Simulation summary

4H-SiC [P63mc] (started as P63mc (form 1)) was studied in TPSS (remark: doubtful: it includes the strain energy of another functional's geometry), where its total-energy difference E − E_P3m1 equals -588.9 meV per atom.